DFT results

According to r2SCAN, Au substituting for Ni in RhNi2Zn3 (P4/mmm) (1 in 8) has a substitutional energy of 0.22 eV.
According to optB88-vdW, Sb replacing Si (Sb_Si) (site 4 of 5) in Ta₃Si₅C₈ (Pm) (substituted fraction x = 1/10) (remark: doubtful: it includes the strain energy of another functional's geometry) has a substitutional energy of 2.42 eV.
According to MACE-MPA-0 (machine-learned potential), Cl replacing Se (Cl_Se) (site 4 of 4) in beryllium zinc selenide BeZn₃Se₄ (R3m) (substituted fraction x = 1/16) has a substitutional energy of 0.25 eV.
At the r²SCAN+SOC level, Zr replacing Ca (Zr_Ca) in calcium cobalt phosphide CaCo₄P₂ (P4₂/mnm) (substituted fraction x = 1/4) (remark: doubtful: it includes the strain energy of another functional's geometry) shows a substitutional energy of -0.97 eV.
According to LDA, N replacing C (N_C) (site 1 of 4) in ordered Si₃.₅Ge₁.₅C₂ (P1) (substituted fraction x = 1/8) (remark: doubtful: it includes the strain energy of another functional's geometry) has a substitutional energy of -1.28 eV.
According to PET-OMat-S (machine-learned potential), Sb replacing Ni (Sb_Ni) (site 1 of 2) in Ni₃GeS₄ (I4̄2m) (substituted fraction x = 1/12) has a substitutional energy of 1.96 eV.
According to LDA, Zn replacing Ga (Zn_Ga) (next to 4 Cu, 9 Ga and 1 Sc) in Sc-Cu-Ga compound ScCu₅Ga₇ (Cm) (substituted fraction x = 1/14) (remark: doubtful: it includes the strain energy of another functional's geometry) has a substitutional energy of 0.00 eV.
According to PBEsol, S substituting for O (site 3 of 4) in Gd2Mo3O12 (P-421m) (1 in 24) has a substitutional energy of 2.82 eV.
At the HSE06 level, Se replacing S (Se_S) in ordered Cs₁.₅Rb₀.₅S (P4̄m2) (substituted fraction x = 1/16) shows a substitutional energy of -0.19 eV.
At the PBEsol level, B replacing C (B_C) (next to 4 Nb and 1 Ta) in ordered Ta₀.₅Nb₀.₅C (P3̄m1) (substituted fraction x = 1/16) (remark: doubtful) shows a substitutional energy of 0.57 eV.
At the PET-MAD-S 1.6 (machine-learned potential) level, Sn replacing Zr (Sn_Zr) in Hf₄ZrC₄N (R3m) (substituted fraction x = 1/4) shows a substitutional energy of 5.06 eV.
At the PBEsol level, Cr replacing Au (Cr_Au) in Au-In compound AuIn₂ (Fm3̄m) (substituted fraction x = 1/8) shows a substitutional energy of 2.15 eV.